* C15 Fe$_2$Zr(100) (No. 227): DFT-r2SCAN vacuum work function 3.69 eV
* BaCaBi (I4/mmm): r2SCAN+rVV10 net magnetization 0.07 Bohr magnetons per atom
* α-Nd$_2$S$_3$: DFT-HSE06 (remark: without spin-orbit coupling) HSE06 hole complexity factor 4.1, HSE06 hole effective mass along the lightest direction 0.62 m0, HSE06 hole effective mass along the heaviest direction 1.23 m0, minimum vertical separation between the two highest valence bands near the VBM (HSE06) 0.00 eV, assured valence-band Fermi surface complexity factor N$_v$*K* from HSE06 3.0, assured HSE06 hole DOS effective mass 1.43 m0
* Sn$_2$SrP$_2$ (No. 166): r2SCAN+rVV10 volume per atom 25.8 Å³ per atom
* γ′-Co$_3$Ta: DFT-r2SCAN bulk modulus B 251 GPa
* Sr3Zn4Ga4 (Immm): DFT-r2SCAN D$_{calc}$ 5.31 g/cm^3, decomposition energy (negative if stable) 29 meV/atom, cohesive energy 2.47 eV per atom, DOS at the Fermi level 0.45 per eV per atom
* rock-salt CaO (Fm-3m), neutral O vacancy, O-rich: DFT-r2SCAN ΔE$_f$ 7.31 eV
* In$_2$CdSe$_2$S$_2$(310) (No. 216): DFT-r2SCAN surface energy per unit area 0.49 J/m2
* AlSc$_3$C$_4$ (No. 71): DFT-r2SCAN formation enthalpy -0.57 eV per atom
* CaPdIn5 (P4/mmm), neutral In vacancy, In-rich: DFT-PBEsol ΔE$_f$ 0.86 eV
* NiMn$_2$(103) (No. 139): DFT-r2SCAN surface energy per unit area 1.66 J/m2
* AlInZnO$_4$ (No. 63): QSGW with the vertex quasiparticle band gap from QSGW including vertex corrections 5.02 eV, smallest direct gap in vertex-corrected quasiparticle self-consistent GW 5.20 eV
* CdZn2Se3 (Cc), Sb on Se's site: the study of a defect (r2SCAN+rVV10, along one configuration coordinate) FWHM of the defect emission band at 300 K 0.31 eV, defect electron-phonon coupling strength (Huang-Rhys S) 15.0
* Ru$_{48}$W$_{15}$Y (No. 42), Y in dilute solid solution: DFT-r2SCAN dopant solution energy 1.53 eV, dopant ΔH$_{sol}$ at saturation 2.36 eV, change in supercell volume induced by a single dopant atom 8.0 Å^3, dopant–vacancy binding energy 0.97 eV
* InYS$_3$(001) (No. 11): DFT-r2SCAN E$_{vac}$ − E$_{VBM}$ 6.90 eV
* Bi$_5$S$_7$ (No. 12): DFT-r2SCAN elongation of the crystal's equilibrium form 1.4, flatness of the crystal's equilibrium form 1.095, fractional area of the dominant set of symmetry-equivalent faces on the Wulff polyhedron 23 %, mean surface energy of the equilibrium morphology 0.20 J/m2, formation energy at a particle size of 5 nm -0.303 eV per atom, Wulff crystal sphericity 0.90